We ran r2SCAN meta-GGA on a Zn atom (neighbours O at 1.86, 1.88 and 1.91 Å; nearest metal Ga at 3.06 Å; 4.64 Å from the defect) at an O vacancy holding two H (charge +1; as H2; the missing O was bonded to 1 Ga and 2 Zn; nearest metals Ga at 1.8 Å, Zn at 2.6 Å, Zn at 2.8 Å, In at 3.1 Å and Ga at 3.7 Å) in reduced-density amorphous InGaZnO4 (ρ = 4.75 g cm⁻³) (remark: not checked against measurements; a learned potential made the glass; the structure isn't a minimum in HSE06; the isotropic part lacks core polarization; this form is never the stable one in HSE06) and found that its Fermi contact term a_iso for ⁶⁷Zn is 20.1 MHz, its ⁶⁷Zn hyperfine tensor eigenvalue closest to zero is 19.2 MHz, its intermediate-magnitude principal value of the ⁶⁷Zn hyperfine tensor is 20.0 MHz and its largest-magnitude principal component of the zinc-67 hyperfine interaction is 21.3 MHz.
When an interstitial W atom (W_i) in ordered In0.125Al0.875N (Cm) (an ordered alloy) is calculated with HSE06 hybrid DFT (remark: a lower state may be missing; this method missed its lab check on levels), the E_ZPL (electron capture, initial charge +3) is 2.47 eV, the Franck-Condon shift dFC for capture of an electron by a center of charge +3 is 0.65 eV, the average vibrational quantum for electron capture by a centre of charge +3 is 80 meV, the lower limit of the Huang-Rhys parameter for electron capture at q = +3 is 8.1, the classical ΔEb for nonradiative electron capture at charge +3 is 1.28 eV and the peak photon energy emitted if electron capture by the +3 charge state is radiative is 1.82 eV.
When 1/3[-1-123](11-22) slip in Zn (P63/mmc) is calculated with RPBE on r2SCAN geometries (remark: not checked against measurements), the γ_usf, relaxed parallel as well as perpendicular to the slip plane is 363 mJ/m².
We ran scalar-relativistic LDA on the isolated neutral Ir–Bi diatomic system (lowest electronic state found, relative to the separate atoms) (remark: not checked against measurements) and found that its interatomic potential at 0.45 Å is 8262.9 eV, its interatomic potential at 0.5 Å is 5746.9 eV, its interatomic potential at 0.6 Å is 3017.0 eV, its interatomic potential at 0.7 Å is 1701.3 eV, its interatomic potential at 0.8 Å is 1000.1 eV and its interatomic potential at 0.9 Å is 608.4 eV.